DFT results

r2SCAN predicts that Ge in the symmetric tilt Σ3(111)/[1-10] GB of fcc Cu (area per solute atom of 0.66 nm²) (remark: this method missed its lab check) has a segregation energy from a substitutional site in bulk Cu (negative if bound) (most stable site) of -0.01 eV.